ZnMnF6 (R-3) was studied in DFT-r2SCAN, where its magnetic moment equals 0.38 μB/atom. As measured, it has a saturation moment per atom of 0.359 μB (LiSbF6 type, 4.2 K, magnetization vs 1/H).
Within r2SCAN+U, NiMn2TiO6 (R3) is found to have a magnetic moment of 0.60 μB/atom.